1. Bi2SeTe2, sheet: DFT-PBEsol mean distance to the nearest neighbour 3.003 Å, height between the outermost atoms 7.371 Å, lattice constant a 4.272 Å, mean distance from the Bi site to its 6 nearest neighbours 3.086 Å
2. TiSiC2 in P63mc, +3% strain along [0001], no Poisson relaxation: DFT-PBE mean distance to the nearest neighbour 1.962 Å, shortest distance from Ti to its first shell of neighbours 2.020 Å, longest distance from Ti to its first shell of neighbours 2.142 Å
3. MgGe2ZrO5 in P3m1, +1.5% biaxial strain in the (0001) plane, other dimensions held: r²SCAN+rVV10 mean distance to the nearest neighbour 2.035 Å, shortest distance from Ge to its first shell of neighbours 2.057 Å, longest distance from Ge to its first shell of neighbours 2.061 Å
4. InAlPSb in Pmm2, lattice fixed to that of GaAlPSb: DFT-PBE mean distance to the nearest neighbour 2.460 Å, mean distance from the In site to its 4 nearest neighbours 2.616 Å